Relaxed structures from a DFT study of an adatom of Ni on free-standing monolayer SnS (puckered)

They can include metastable forms and reference structures, such as a clean host or a free molecule. Learned potentials proposed many of the starting structures, and made any amorphous part.

A slab (NiS50Sn50, charge -1, net moment 1 μB), relaxed in HSE06:
101
Lattice="19.8228 0 0 0 22.1929 0 0 0 19" pbc="T T F"
Sn 0.021 13.311 7.834
Sn 3.986 13.291 7.814
Sn 7.909 13.296 7.797
Sn 11.859 13.314 7.819
Sn 15.85 13.326 7.836
Sn 3.983 8.81 7.932
Sn 7.917 8.777 7.931
Sn 0.03 8.873 7.914
Sn 11.832 8.871 7.892
Sn 15.838 8.906 7.908
Sn 0.027 17.748 7.91
Sn 3.986 17.721 7.864
Sn 7.923 17.742 7.862
Sn 11.869 17.754 7.885
Sn 15.845 17.768 7.936
Sn 3.944 0.035 8.098
Sn 7.934 0.031 8.07
Sn 3.899 4.37 8.148
Sn 7.971 4.376 8.135
Sn 15.849 4.483 8.071
Sn 11.92 0.002 8.15
Sn 11.982 4.36 8.198
Sn 19.763 4.453 8.169
S 5.947 11.541 8.21
S 1.993 11.571 8.224
S 9.888 11.569 8.21
S 13.865 11.595 8.212
S 17.842 11.59 8.222
S 2.016 15.971 8.226
S 5.965 15.966 8.185
S 9.879 15.985 8.19
S 13.846 15.996 8.238
Sn 15.903 22.068 8.249
S 13.83 7.217 8.349
S 17.853 16.022 8.254
S 9.897 20.454 8.347
Sn 19.783 22.114 8.258
S 1.987 7.124 8.387
S 5.936 7.05 8.378
S 9.912 7.08 8.377
S 17.846 7.202 8.357
S 17.857 20.208 8.376
S 2.015 20.413 8.39
S 13.864 20.356 8.409
S 5.934 20.499 8.378
S 5.936 2.679 8.516
S 1.878 2.661 8.575
S 9.977 2.656 8.561
S 14.011 2.679 8.661
S 17.763 2.809 8.659
S 0.017 13.779 10.35
S 3.993 13.765 10.329
S 7.918 13.775 10.307
S 11.859 13.779 10.334
S 0.013 9.438 10.412
S 3.978 9.399 10.42
S 7.918 9.378 10.413
S 11.857 9.448 10.389
S 15.845 9.458 10.407
S 15.849 13.794 10.353
S 4.026 18.105 10.377
S 11.819 18.114 10.401
S 7.923 18.158 10.385
S 15.81 5.226 10.543
S 0.092 18.095 10.456
S 15.811 18.085 10.487
S 7.937 0.424 10.607
S 3.938 0.46 10.638
S 3.935 4.936 10.638
S 7.936 4.931 10.627
S 11.928 0.309 10.664
S 11.929 5.005 10.663
S 19.788 5.063 10.655
Sn 5.957 11.139 10.746
Sn 9.867 11.165 10.744
Sn 13.84 11.187 10.744
Sn 2.024 15.507 10.745
Sn 5.956 15.529 10.716
Sn 9.885 15.536 10.717
Sn 13.837 15.524 10.749
S 15.74 0.003 10.802
S 0.176 0.115 10.796
Sn 2.012 11.158 10.757
Sn 17.846 11.184 10.753
Sn 17.848 15.501 10.761
Sn 9.935 19.919 10.849
Sn 1.98 6.741 10.931
Sn 5.942 6.662 10.918
Sn 9.915 6.693 10.923
Sn 13.817 6.884 10.899
Sn 17.837 6.879 10.905
Sn 17.852 19.681 10.894
Sn 5.956 19.846 10.855
Sn 2.015 19.893 10.908
Sn 13.85 19.896 10.937
Ni 17.868 0.09 11.011
Sn 5.961 2.156 11.019
Sn 10.028 2.045 11.058
Sn 1.897 2.127 11.077
Sn 14.331 2.264 11.161
Sn 17.511 2.565 11.203

A slab (NiS50Sn50, charge -1, net moment 1 μB), relaxed in HSE06:
101
Lattice="19.8228 0 0 0 22.1929 0 0 0 19" pbc="T T F"
Ni 17.841 19.331 7.273
Sn 16.096 17.566 7.905
Sn 19.584 17.564 7.904
Sn 3.948 17.471 8.345
Sn 11.911 17.47 8.346
Sn 4.025 0.091 8.45
Sn 0.149 0.346 8.411
Sn 15.709 0.347 8.412
Sn 7.93 0.029 8.5
Sn 11.834 0.091 8.451
Sn 0.034 13.195 8.494
Sn 15.824 13.195 8.494
S 17.839 15.726 8.529
Sn 7.929 17.64 8.464
S 1.993 20.627 8.624
S 13.865 20.627 8.625
Sn 0.029 4.573 8.676
Sn 4.019 4.57 8.728
Sn 11.841 4.57 8.729
Sn 15.83 4.572 8.677
Sn 0.016 8.887 8.721
Sn 15.843 8.887 8.722
Sn 7.929 13.085 8.712
Sn 3.972 13.305 8.662
Sn 11.886 13.304 8.663
S 17.841 20.955 8.746
Sn 7.93 4.558 8.762
Sn 3.996 8.903 8.797
Sn 11.864 8.902 8.799
S 2.217 15.583 8.788
S 13.641 15.58 8.79
S 5.954 20.482 8.771
S 9.904 20.481 8.772
Sn 7.93 8.939 8.863
S 5.992 15.893 8.908
S 9.865 15.893 8.908
S 2.02 2.823 9.015
S 13.839 2.823 9.017
S 17.841 2.834 8.953
S 17.841 11.488 8.978
S 5.972 2.795 9.051
S 9.887 2.795 9.052
S 17.841 7.155 9.105
S 2.02 11.518 9.057
S 13.837 11.517 9.058
S 1.992 7.152 9.154
S 5.936 7.152 9.227
S 9.923 7.151 9.228
S 13.867 7.152 9.155
S 5.999 11.389 9.219
S 9.857 11.388 9.22
S 15.938 18.202 10.419
S 19.743 18.202 10.418
S 3.886 18.212 10.799
S 11.972 18.211 10.799
S 7.929 18.239 10.944
S 3.964 0.441 11.002
S 7.929 0.407 11.046
S 11.894 0.442 11.003
S 0.031 0.546 10.961
S 15.829 0.546 10.962
S 15.884 13.809 10.975
S 19.797 13.81 10.975
Sn 17.84 15.613 11.127
Sn 17.841 19.848 11.103
Sn 1.867 19.904 11.067
Sn 13.991 19.903 11.068
S 15.868 4.915 11.216
S 19.815 4.915 11.215
S 15.87 9.382 11.23
S 19.812 9.383 11.229
S 4.036 13.71 11.206
S 11.82 13.709 11.207
S 7.928 13.792 11.196
S 3.956 4.909 11.268
S 7.929 4.923 11.31
S 11.904 4.908 11.27
S 3.921 9.356 11.328
S 11.937 9.356 11.33
Sn 2.021 15.496 11.299
Sn 13.836 15.495 11.301
Sn 5.886 19.932 11.266
Sn 9.973 19.931 11.267
Sn 17.841 2.23 11.438
S 7.929 9.233 11.415
Sn 5.947 2.129 11.514
Sn 9.912 2.129 11.515
Sn 2.017 2.2 11.5
Sn 13.843 2.2 11.501
Sn 17.841 11.159 11.517
Sn 5.954 15.521 11.459
Sn 9.903 15.521 11.459
Sn 17.842 6.654 11.617
Sn 1.965 11.131 11.589
Sn 13.893 11.13 11.59
Sn 1.985 6.64 11.658
Sn 5.951 6.645 11.726
Sn 9.909 6.645 11.727
Sn 13.875 6.639 11.659
Sn 5.953 11.035 11.725
Sn 9.905 11.035 11.726

A slab (NiS50Sn50), relaxed in HSE06:
101
Lattice="19.8228 0 0 0 22.1929 0 0 0 19" pbc="T T F"
Sn 15.841 4.466 8.027
Sn 0.011 8.848 8.003
Sn 3.97 8.831 8.005
Sn 7.917 8.819 7.996
Sn 11.861 8.861 7.972
Sn 15.851 8.865 7.986
Sn 0.01 13.284 7.983
Sn 3.969 13.278 7.98
Sn 7.925 13.271 7.963
Sn 11.886 13.27 7.964
Sn 15.86 13.28 7.973
Sn 0.018 17.731 8.028
Sn 3.992 17.705 8.005
Sn 7.943 17.696 7.988
Sn 11.895 17.71 8.004
Sn 15.852 17.715 8.011
Sn 0.005 4.439 8.069
Sn 3.931 4.374 8.085
Sn 7.919 4.396 8.052
Sn 11.904 4.397 8.056
Sn 3.966 22.152 8.089
Sn 7.935 22.177 8.064
Sn 11.911 22.187 8.073
Sn 15.901 22.133 8.154
Sn 19.818 22.107 8.254
S 1.987 7.109 8.421
S 5.936 7.083 8.407
S 9.907 7.095 8.393
S 13.852 7.147 8.375
S 17.841 7.122 8.397
S 1.984 11.544 8.372
S 5.944 11.537 8.364
S 9.906 11.529 8.353
S 13.883 11.541 8.351
S 17.847 11.547 8.363
S 5.984 15.947 8.352
S 2 15.977 8.391
S 9.919 15.963 8.362
S 13.859 15.958 8.376
S 17.847 16 8.39
S 17.834 20.268 8.385
S 5.96 20.435 8.439
S 13.876 20.423 8.434
S 9.926 20.454 8.431
S 1.939 2.652 8.512
S 5.937 2.665 8.467
S 9.918 2.672 8.451
S 13.91 2.68 8.474
S 17.82 2.763 8.487
S 2.023 20.37 8.456
S 15.816 5.005 10.543
S 0.001 9.347 10.519
S 3.967 9.34 10.521
S 7.924 9.327 10.509
S 15.856 9.348 10.504
S 11.883 9.353 10.492
S 7.94 13.739 10.484
S 11.886 13.727 10.488
S 15.858 13.75 10.496
S 0.005 13.756 10.505
S 3.981 13.752 10.503
S 4.033 18.119 10.521
S 7.954 18.163 10.516
S 11.879 18.173 10.526
S 3.974 0.449 10.618
S 7.941 0.457 10.589
S 11.917 0.483 10.601
S 3.957 4.904 10.595
S 7.928 4.903 10.567
S 11.899 4.917 10.567
S 19.812 4.95 10.591
S 15.805 18.135 10.554
S 0.031 18.161 10.578
S 15.796 0.365 10.69
S 0.215 0.201 10.798
Sn 5.945 6.64 10.936
Sn 9.902 6.648 10.922
Sn 13.828 6.727 10.907
Sn 17.83 6.724 10.927
Sn 1.99 11.082 10.896
Sn 5.954 11.076 10.89
Sn 9.895 11.084 10.88
Sn 13.863 11.087 10.878
Sn 17.84 11.089 10.888
Sn 2.007 15.485 10.906
Sn 5.96 15.499 10.881
Sn 9.91 15.472 10.884
Sn 13.86 15.472 10.892
Sn 17.841 15.474 10.904
Sn 17.822 19.758 10.905
Sn 5.962 19.867 10.943
Sn 9.914 19.903 10.935
Ni 17.925 0.134 11.01
Sn 2 2.172 11.034
Sn 5.96 2.18 10.987
Sn 9.908 2.196 10.973
Sn 13.867 2.245 10.996
Sn 17.747 2.597 11.037
Sn 1.998 6.67 10.95
Sn 2.011 19.917 10.989
Sn 13.857 19.932 10.952

A slab (NiS50Sn50, charge -2), relaxed in HSE06:
101
Lattice="19.8228 0 0 0 22.1929 0 0 0 19" pbc="T T F"
Ni 17.833 19.305 7.269
Sn 16.181 17.559 7.605
Sn 19.478 17.552 7.597
Sn 3.92 17.434 8.23
Sn 11.941 17.432 8.231
Sn 0.086 0.318 8.329
Sn 15.766 0.319 8.331
Sn 7.928 0.049 8.441
Sn 3.988 0.107 8.39
Sn 11.865 0.11 8.392
Sn 0.019 13.228 8.43
Sn 15.833 13.225 8.431
S 17.829 15.619 8.418
Sn 7.93 17.628 8.369
S 1.981 20.638 8.535
S 13.871 20.64 8.539
Sn 3.963 13.301 8.61
Sn 11.888 13.296 8.611
S 17.838 20.909 8.628
Sn 0.026 4.591 8.667
Sn 4.005 4.597 8.728
Sn 11.848 4.599 8.73
Sn 15.827 4.592 8.668
Sn 0.014 8.917 8.721
Sn 15.839 8.918 8.723
Sn 7.927 13.046 8.681
S 2.241 15.515 8.7
S 13.614 15.509 8.706
S 5.943 20.505 8.672
S 9.912 20.506 8.674
Sn 7.926 4.595 8.764
Sn 3.991 8.923 8.805
Sn 11.861 8.923 8.806
S 5.997 15.885 8.812
S 9.861 15.885 8.812
S 17.838 2.862 8.93
Sn 7.926 8.959 8.876
S 17.839 11.498 8.936
S 2.014 2.847 8.985
S 5.969 2.825 9.025
S 9.884 2.827 9.026
S 13.84 2.848 8.987
S 2.028 11.514 9.025
S 13.823 11.509 9.028
S 17.838 7.184 9.105
S 1.986 7.174 9.162
S 5.926 7.16 9.241
S 9.926 7.16 9.241
S 13.867 7.175 9.164
S 6.016 11.348 9.222
S 9.838 11.346 9.225
S 15.936 18.133 10.229
S 19.738 18.127 10.22
S 3.873 18.197 10.67
S 11.982 18.196 10.672
S 7.928 18.251 10.837
S 3.956 0.438 10.945
S 11.896 0.441 10.947
S 0.02 0.528 10.888
S 15.833 0.528 10.89
S 15.871 13.813 10.913
S 19.805 13.82 10.911
Sn 1.794 19.822 10.947
S 7.927 0.399 10.988
Sn 17.836 15.673 10.986
Sn 17.84 19.742 10.966
Sn 14.057 19.827 10.952
S 7.927 13.808 11.14
S 15.867 4.929 11.208
S 19.81 4.928 11.207
S 15.871 9.422 11.223
S 19.807 9.422 11.222
S 4.054 13.712 11.153
S 11.798 13.707 11.155
Sn 2.011 15.502 11.206
Sn 13.842 15.495 11.211
Sn 5.861 19.924 11.153
Sn 9.995 19.922 11.154
S 3.944 4.915 11.27
S 7.925 4.935 11.313
S 11.908 4.916 11.272
S 3.916 9.373 11.334
S 11.935 9.37 11.337
Sn 17.839 2.189 11.396
S 7.925 9.21 11.432
Sn 5.949 15.538 11.364
Sn 9.906 15.538 11.363
Sn 5.936 2.115 11.469
Sn 9.916 2.117 11.47
Sn 1.995 2.176 11.45
Sn 13.858 2.177 11.453
Sn 17.839 11.213 11.475
Sn 17.839 6.663 11.606
Sn 1.962 11.176 11.551
Sn 13.891 11.173 11.553
Sn 1.979 6.645 11.656
Sn 13.874 6.646 11.658
Sn 5.944 6.656 11.73
Sn 9.907 6.656 11.731
Sn 5.953 11.033 11.722
Sn 9.898 11.03 11.724

A slab (NiS50Sn50, charge -2), relaxed in HSE06:
101
Lattice="19.8228 0 0 0 22.1929 0 0 0 19" pbc="T T F"
Sn 0.026 13.308 7.646
Sn 4.006 13.299 7.613
Sn 7.933 13.294 7.576
Sn 11.856 13.298 7.611
Sn 15.836 13.31 7.646
Sn 3.973 17.739 7.722
Sn 7.931 17.733 7.665
Sn 11.89 17.749 7.728
Sn 7.932 8.67 7.838
Sn 4.055 8.798 7.819
Sn 11.808 8.795 7.818
Sn 0.05 8.887 7.797
Sn 15.812 8.886 7.797
Sn 0.019 17.774 7.825
Sn 15.844 17.771 7.824
S 2 11.569 8.03
S 5.972 11.558 8.015
S 9.893 11.556 8.015
S 13.861 11.571 8.029
S 17.842 11.586 8.04
S 5.944 15.958 7.958
S 9.919 15.968 7.962
Sn 0.051 4.503 8.098
Sn 15.817 4.501 8.097
S 2.009 15.969 8.06
S 13.852 15.973 8.063
S 17.843 16.013 8.095
Sn 7.926 22.188 8.069
Sn 3.935 22.186 8.233
Sn 11.917 22.183 8.229
Sn 7.93 4.277 8.319
S 2.043 7.197 8.336
S 13.82 7.193 8.335
S 17.841 7.229 8.288
S 5.96 20.427 8.256
S 9.894 20.425 8.253
Sn 3.816 4.26 8.394
Sn 12.05 4.258 8.395
S 5.947 6.993 8.366
S 9.916 6.992 8.366
S 17.842 20.138 8.377
S 1.972 20.361 8.413
S 13.887 20.366 8.406
Sn 15.927 22.087 8.4
Sn 19.754 22.087 8.429
S 17.846 2.906 8.46
S 5.869 2.608 8.754
S 9.992 2.607 8.753
S 1.719 2.669 8.956
S 14.15 2.667 8.963
S 4.011 13.757 10.116
S 7.934 13.803 10.067
S 11.85 13.76 10.114
S 0.023 13.766 10.156
S 15.838 13.767 10.157
S 4.041 18.037 10.236
S 7.929 18.036 10.168
S 11.827 18.052 10.242
S 7.932 9.418 10.269
S 0.021 9.512 10.269
S 4.02 9.484 10.276
S 11.844 9.481 10.275
S 15.838 9.513 10.268
S 0.087 17.981 10.381
S 15.774 17.982 10.379
Sn 5.98 15.574 10.498
Sn 9.884 15.573 10.5
S 7.927 0.248 10.628
S 0.008 5.3 10.56
S 15.854 5.296 10.56
Sn 2.039 11.24 10.572
Sn 5.998 11.221 10.562
Sn 9.867 11.22 10.562
Sn 13.823 11.239 10.571
Sn 17.842 11.248 10.579
Sn 2.045 15.494 10.569
Sn 13.818 15.495 10.571
Sn 17.843 15.474 10.593
S 4.028 0.079 10.743
S 11.817 0.064 10.739
S 7.931 4.971 10.76
S 3.921 5.068 10.792
S 11.942 5.066 10.792
Sn 17.844 7.028 10.843
Sn 5.942 19.818 10.752
Sn 9.926 19.834 10.754
Sn 17.859 2.433 10.949
Sn 5.956 6.738 10.933
Sn 9.906 6.738 10.933
Sn 2.026 6.938 10.899
Sn 13.836 6.935 10.898
Sn 17.841 19.507 10.861
Sn 2.033 19.832 10.919
Sn 13.837 19.841 10.914
S 15.713 22.093 10.945
S 0.174 22.079 10.978
Ni 17.855 22.081 11.012
Sn 5.855 1.831 11.196
Sn 9.997 1.828 11.194
Sn 0.985 2.435 11.424
Sn 14.913 2.457 11.424

A slab (NiS50Sn50, charge +2), relaxed in rev-vdW-DF2:
101
Lattice="20.2639 0 0 0 21.2164 0 0 0 19" pbc="T T F"
S 18.238 2.587 7.932
Sn 0.124 4.417 7.884
Sn 16.088 4.417 7.885
Sn 4.104 0.049 8.046
Sn 12.107 0.048 8.045
Sn 0.09 0.064 7.994
Sn 16.122 0.066 7.993
Sn 0.005 8.594 8.049
Sn 16.206 8.594 8.048
Sn 0.018 17.01 8.019
Sn 16.193 17.009 8.019
Sn 8.106 0.034 8.08
Sn 4.112 4.337 8.054
Sn 8.105 4.295 8.066
Sn 12.099 4.337 8.053
Sn 4.087 8.59 8.125
Sn 8.106 8.601 8.117
Sn 12.125 8.59 8.125
Sn 0.001 12.792 8.09
Sn 4.023 12.799 8.143
Sn 12.188 12.799 8.143
Sn 16.211 12.792 8.09
Sn 4.077 17.025 8.122
Sn 8.106 16.986 8.111
Sn 12.135 17.025 8.122
S 18.238 19.464 8.052
Sn 8.106 12.815 8.198
S 2.056 2.559 8.406
S 14.155 2.559 8.405
S 18.238 6.775 8.385
S 2.083 19.441 8.43
S 14.131 19.442 8.43
S 6.083 2.512 8.475
S 10.128 2.512 8.474
S 1.982 6.721 8.468
S 14.229 6.72 8.468
S 6.109 6.805 8.514
S 10.103 6.805 8.514
S 2.018 10.982 8.526
S 14.194 10.982 8.526
S 18.238 10.999 8.48
S 6.126 15.142 8.52
S 10.087 15.143 8.52
S 18.238 15.244 8.46
S 2.012 15.26 8.525
S 14.2 15.259 8.526
S 6.089 19.457 8.49
S 10.122 19.457 8.49
S 5.992 10.96 8.551
S 10.22 10.959 8.551
Sn 18.238 2.752 10.409
S 16.361 4.482 10.53
S 20.114 4.483 10.529
S 0.115 0.315 10.619
S 16.099 0.319 10.617
S 4.023 0.411 10.62
S 12.188 0.411 10.618
S 8.106 4.607 10.649
S 4.083 4.679 10.641
S 12.13 4.679 10.641
S 16.244 8.862 10.641
S 20.232 8.862 10.641
S 16.285 17.489 10.622
S 20.19 17.49 10.622
Sn 18.237 19.123 10.557
S 8.106 0.38 10.656
S 3.957 8.782 10.732
S 12.255 8.782 10.732
S 8.106 8.931 10.717
S 4.008 13.14 10.735
S 12.203 13.139 10.735
S 16.221 13.114 10.669
S 20.255 13.114 10.67
S 4.094 17.312 10.686
S 8.106 17.345 10.688
S 12.119 17.314 10.686
S 8.107 12.996 10.786
Ni 18.239 0.369 11.002
Sn 2.063 2.298 10.998
Sn 14.146 2.299 10.997
Sn 2.209 6.606 11.026
Sn 14.002 6.606 11.026
Sn 18.237 6.576 10.952
Sn 18.238 14.905 11.044
Sn 2.04 19.256 11.033
Sn 14.172 19.257 11.032
Sn 6.092 2.166 11.053
Sn 10.119 2.166 11.052
Sn 6.135 6.421 11.083
Sn 10.077 6.42 11.083
Sn 1.979 10.682 11.094
Sn 6.113 10.719 11.116
Sn 10.098 10.719 11.116
Sn 14.233 10.682 11.094
Sn 18.238 10.705 11.06
Sn 2.028 14.915 11.096
Sn 6.053 14.942 11.102
Sn 10.158 14.941 11.102
Sn 14.184 14.914 11.096
Sn 6.083 19.137 11.072
Sn 10.129 19.138 11.072

A slab (NiS50Sn50, charge +1, net moment 1 μB), relaxed in rev-vdW-DF2:
101
Lattice="20.2639 0 0 0 21.2164 0 0 0 19" pbc="T T F"
Sn 0.066 4.375 7.921
Sn 16.146 4.375 7.92
Sn 4.067 0.048 8.039
Sn 8.106 0.043 8.046
Sn 12.146 0.049 8.041
Sn 4.073 4.304 8.025
Sn 8.106 4.284 8.026
Sn 12.138 4.304 8.025
Sn 0.012 8.586 7.971
Sn 4.084 8.563 8.021
Sn 8.105 8.557 8.02
Sn 12.128 8.563 8.021
Sn 16.199 8.586 7.971
Sn 0.007 12.796 7.999
Sn 4.049 12.79 8.03
Sn 12.163 12.79 8.03
Sn 16.205 12.797 7.999
Sn 0.02 17.016 7.994
Sn 4.071 17.022 8.046
Sn 8.106 16.997 8.036
Sn 12.14 17.022 8.045
Sn 16.192 17.017 7.995
Sn 0.025 0.048 8.075
Sn 16.188 0.049 8.077
Sn 8.106 12.786 8.065
S 18.238 2.593 8.191
S 18.237 19.403 8.211
S 18.237 6.783 8.333
S 2.022 2.528 8.414
S 6.077 2.501 8.433
S 10.135 2.5 8.433
S 14.189 2.53 8.414
S 2.015 6.743 8.386
S 14.196 6.743 8.385
S 6.092 6.761 8.421
S 10.119 6.762 8.42
S 2.025 10.986 8.406
S 6.043 10.961 8.429
S 10.168 10.961 8.429
S 14.187 10.987 8.407
S 18.237 10.997 8.375
S 2.035 15.223 8.422
S 6.107 15.176 8.419
S 10.105 15.176 8.419
S 14.176 15.224 8.422
S 18.238 15.236 8.392
S 2.054 19.447 8.421
S 14.159 19.447 8.423
S 6.082 19.469 8.435
S 10.13 19.469 8.435
S 16.273 4.636 10.534
S 20.201 4.635 10.536
S 4.029 0.399 10.613
S 8.107 0.378 10.62
S 12.181 0.399 10.614
S 8.105 4.616 10.599
S 4.066 4.665 10.598
S 12.147 4.666 10.599
S 4.005 8.827 10.61
S 12.206 8.827 10.61
S 8.106 8.889 10.603
S 16.227 8.88 10.551
S 20.249 8.879 10.551
S 8.106 13.04 10.642
S -0.001 13.101 10.575
S 4.04 13.102 10.612
S 12.171 13.102 10.612
S 16.213 13.1 10.576
S 4.086 17.306 10.609
S 8.105 17.331 10.612
S 12.127 17.306 10.609
S 16.216 17.365 10.591
S 20.26 17.365 10.591
S 0.115 0.29 10.669
S 16.097 0.292 10.671
Sn 18.236 2.818 10.724
Sn 18.238 19.019 10.752
Sn 2.145 6.552 10.948
Sn 14.066 6.555 10.948
Sn 18.236 6.625 10.905
Sn 18.238 10.717 10.949
Sn 2.048 2.245 10.996
Sn 6.09 2.164 11.005
Sn 10.122 2.166 11.006
Sn 14.163 2.245 10.997
Sn 6.114 6.428 10.994
Sn 10.097 6.428 10.993
Sn 2.016 10.69 10.975
Sn 6.095 10.68 10.995
Sn 10.116 10.68 10.995
Sn 14.195 10.691 10.975
Sn 2.044 14.898 10.99
Sn 6.073 14.909 10.995
Sn 10.139 14.91 10.996
Sn 14.168 14.898 10.99
Sn 18.238 14.886 10.964
Sn 6.078 19.117 11.005
Sn 10.134 19.116 11.005
Sn 2.027 19.199 11.011
Sn 14.185 19.198 11.013
Ni 18.238 0.333 11.08

A slab (NiS50Sn50), relaxed in rev-vdW-DF2:
101
Lattice="20.2639 0 0 0 21.2164 0 0 0 19" pbc="T T F"
Sn 0 4.319 7.945
Sn 16.212 4.318 7.945
Sn 4.074 8.541 7.921
Sn 8.106 8.529 7.926
Sn 12.139 8.541 7.922
Sn 0.016 8.561 7.931
Sn 16.196 8.56 7.932
Sn 0.004 12.796 7.943
Sn 4.054 12.784 7.933
Sn 8.106 12.769 7.923
Sn 12.158 12.784 7.933
Sn 16.208 12.796 7.944
Sn 4.03 0.046 8.012
Sn 8.106 0.044 7.988
Sn 12.182 0.046 8.013
Sn 4.034 4.273 7.978
Sn 8.106 4.274 7.963
Sn 12.178 4.273 7.979
Sn 4.055 17.011 7.968
Sn 8.106 17.007 7.952
Sn 12.156 17.01 7.967
Sn 16.214 17.034 7.985
Sn 20.261 17.034 7.984
Sn 16.259 0.007 8.149
Sn 20.213 0.01 8.149
S 6.077 6.73 8.318
S 10.135 6.73 8.318
S 2.037 6.757 8.332
S 14.175 6.755 8.333
S 18.238 6.762 8.315
S 2.017 10.985 8.317
S 6.078 10.963 8.308
S 10.133 10.963 8.308
S 14.195 10.985 8.317
S 18.238 10.991 8.316
S 2.047 15.196 8.345
S 6.094 15.198 8.314
S 10.117 15.197 8.314
S 14.164 15.196 8.345
S 1.993 2.488 8.393
S 6.071 2.491 8.366
S 10.14 2.49 8.366
S 14.219 2.488 8.394
S 18.238 15.231 8.366
S 2.03 19.445 8.402
S 14.181 19.444 8.405
S 6.074 19.473 8.364
S 10.138 19.474 8.365
S 18.238 2.6 8.469
S 18.236 19.306 8.463
S 4.058 4.639 10.541
S 8.106 4.627 10.527
S 12.155 4.639 10.541
S 0.024 4.703 10.519
S 16.191 4.697 10.52
S 4.054 8.869 10.494
S 8.106 8.852 10.493
S 12.159 8.869 10.494
S 16.216 8.876 10.503
S 20.26 8.876 10.502
S 0.004 13.091 10.518
S 4.07 13.07 10.505
S 8.106 13.07 10.491
S 12.14 13.069 10.505
S 16.209 13.09 10.518
S 4.097 17.293 10.53
S 8.105 17.319 10.525
S 12.117 17.293 10.53
S 4.039 0.391 10.583
S 8.106 0.374 10.557
S 12.171 0.39 10.584
S 0.073 17.276 10.568
S 16.137 17.274 10.57
S 0.12 0.257 10.712
S 16.093 0.259 10.713
Ni 18.239 0.264 10.908
Sn 6.087 2.167 10.935
Sn 10.125 2.167 10.936
Sn 6.098 6.433 10.891
Sn 10.115 6.433 10.891
Sn 2.099 6.502 10.901
Sn 14.114 6.501 10.902
Sn 18.239 6.575 10.881
Sn 2.044 10.681 10.884
Sn 6.098 10.674 10.878
Sn 10.115 10.673 10.878
Sn 14.168 10.681 10.884
Sn 18.238 10.695 10.883
Sn 2.051 14.889 10.91
Sn 6.082 14.889 10.886
Sn 10.13 14.89 10.887
Sn 14.161 14.888 10.911
Sn 18.238 14.86 10.926
Sn 6.08 19.107 10.924
Sn 10.132 19.105 10.924
Sn 2.044 2.225 10.966
Sn 14.166 2.223 10.968
Sn 2.031 19.138 10.98
Sn 14.181 19.136 10.983
Sn 18.235 2.771 11.079
Sn 18.237 18.9 11.06

A slab (NiS50Sn50, charge -1, net moment 1 μB), relaxed in r2SCAN+rVV10:
101
Lattice="19.7938 0 0 0 21.7673 0 0 0 19" pbc="T T F"
Sn 11.849 8.7 7.844
Sn 3.968 13.037 7.76
Sn 0.018 13.056 7.798
Sn 7.9 13.068 7.754
Sn 11.857 13.055 7.765
Sn 15.835 13.068 7.801
Sn 3.967 17.402 7.774
Sn 7.907 17.369 7.766
Sn 11.862 17.415 7.78
Sn 19.766 17.439 7.847
Sn 3.967 0.021 7.931
Sn 7.929 0.03 7.922
Sn 7.919 8.641 7.867
Sn 0.018 8.698 7.865
Sn 3.964 8.655 7.866
Sn 15.831 8.722 7.868
Sn 15.872 17.444 7.861
Sn 0.036 21.682 7.927
Sn 3.918 4.326 7.997
Sn 7.971 4.311 8.004
Sn 15.867 4.335 8.002
Sn 15.794 21.647 7.958
Sn 11.881 21.742 7.993
Sn 11.977 4.294 8.076
Sn 19.701 4.324 8.064
S 1.985 11.311 8.234
S 5.923 11.301 8.201
S 9.89 11.328 8.207
S 13.854 11.336 8.23
S 17.82 11.338 8.242
S 5.945 15.612 8.17
S 9.859 15.619 8.168
S 1.961 15.7 8.207
S 13.878 15.707 8.212
S 2.059 19.938 8.243
S 1.97 6.945 8.344
S 5.938 6.909 8.334
S 9.907 6.932 8.342
S 13.838 7.024 8.337
S 17.83 15.658 8.261
S 13.792 19.866 8.279
S 9.873 20.014 8.259
S 5.94 20.07 8.286
S 1.902 2.61 8.44
S 5.936 2.613 8.403
S 17.82 7.018 8.366
S 9.969 2.589 8.455
S 17.832 20.015 8.535
S 13.979 2.601 8.599
S 17.749 2.603 8.625
S 0.026 13.498 10.322
S 3.959 13.507 10.277
S 7.903 13.479 10.276
S 11.868 13.522 10.281
S 15.825 13.509 10.327
S 11.799 17.744 10.302
S 4.008 17.77 10.293
S 7.907 17.795 10.287
Ni 17.8 21.597 10.268
S 0.015 9.209 10.378
S 3.97 9.168 10.37
S 7.91 9.184 10.365
S 11.85 9.217 10.353
S 15.829 9.232 10.381
S 0.043 17.804 10.386
S 15.832 17.774 10.403
S 15.656 0.013 10.51
S 0.158 0.146 10.458
S 11.903 0.262 10.512
S 3.926 0.432 10.47
S 7.931 0.4 10.463
S 3.937 4.793 10.514
S 7.932 4.79 10.516
S 15.808 5.013 10.493
S 11.914 4.854 10.568
S 19.767 4.874 10.564
Sn 5.94 10.93 10.742
Sn 9.868 10.953 10.747
Sn 5.943 15.247 10.709
Sn 2.008 15.251 10.741
Sn 9.878 15.259 10.708
Sn 13.832 15.264 10.743
Sn 2.009 10.927 10.773
Sn 13.828 10.957 10.767
Sn 17.826 10.951 10.778
Sn 17.823 15.204 10.778
Sn 5.951 19.492 10.789
Sn 1.989 19.597 10.795
Sn 9.929 19.562 10.786
Sn 13.832 19.552 10.838
Sn 1.895 2.136 10.948
Sn 5.95 2.122 10.914
Sn 5.942 6.52 10.873
Sn 9.91 6.549 10.887
Sn 1.974 6.577 10.888
Sn 13.823 6.698 10.887
Sn 17.823 6.677 10.911
Sn 10.02 2.016 10.958
Sn 14.318 2.267 11.116
Sn 17.555 2.247 11.177
Sn 17.823 19.257 11.246
